First-principles data

C26H28N6 (P-1) | r2SCAN+rVV10 | CBM effective mass: 4.80 m₀
Sr<sub>2</sub>Fe<sub>3</sub>Sb(PO<sub>4</sub>)<sub>6</sub> (R3, rhombohedral) | r2SCAN+U | CBM effective mass: 29.00 m₀
PbCd4O5 (I4/m) | r2SCAN meta-GGA | CBM effective mass: 0.92 m₀
takedaite (Ca<sub>3</sub>(BO<sub>3</sub>)<sub>2</sub>) | r2SCAN meta-GGA | CBM effective mass: 0.54 m₀
C<sub>6</sub>H<sub>8</sub>Cl<sub>4</sub>N<sub>4</sub>Pd (P2<sub>1</sub>/c, monoclinic) | r2SCAN+rVV10 | CBM effective mass: 1.10 m₀
PmBN2 (R-3c) | r2SCAN meta-GGA | CBM effective mass: 0.68 m₀
RbAcHgO<sub>3</sub> (P2<sub>1</sub>/m, monoclinic) | r2SCAN meta-GGA | CBM effective mass: 0.80 m₀
HgCdS<sub>2</sub> (Pmn2<sub>1</sub>, orthorhombic) | r2SCAN+rVV10 | CBM effective mass: 0.10 m₀
CaMg<sub>2</sub>RuH<sub>8</sub> (P-3m1, trigonal) | r2SCAN meta-GGA | CBM effective mass: 0.69 m₀
RbLiNd<sub>2</sub>S<sub>4</sub> (Cmcm, orthorhombic) | r2SCAN+rVV10 | CBM effective mass: 0.58 m₀
Rb3CdBr5 (I4/mcm) | r2SCAN+rVV10 | CBM effective mass: 0.47 m₀
Fr<sub>2</sub>NbSCl<sub>5</sub> (I4mm, tetragonal) | r2SCAN+rVV10 | CBM effective mass: 2.60 m₀
C6H5F3N2OS (Pnma) | r2SCAN+rVV10 | CBM effective mass: 19.00 m₀
SrVO<sub>3</sub> (P4/mbm, tetragonal) | r2SCAN+U | CBM effective mass: 0.79 m₀
C<sub>26</sub>H<sub>32</sub>B<sub>2</sub>N<sub>2</sub>P<sub>2</sub> (P-1, triclinic) | r2SCAN+rVV10 | CBM effective mass: 4.00 m₀
MgGeS<sub>3</sub> (C2/m, monoclinic) | r2SCAN+rVV10 | CBM effective mass: 0.37 m₀